| compound | space group | case | functional | result | measured |
|---|---|---|---|---|---|
| CdSc2S4 | Fd-3m | on the r2SCAN structure | HSE06 with spin-orbit coupling | theoretical VBM–CBM gap 1.94 eV | optical gap = 2.3 eV (spinel, optical absorption) |
| A-type Pr₂O₃ | P3̄m1 | - | vdW-DF2 | ΔEf -3.64 eV atom⁻¹ | formation enthalpy = -1820 kJ/mol (A-type (hexagonal), 298.15 K) |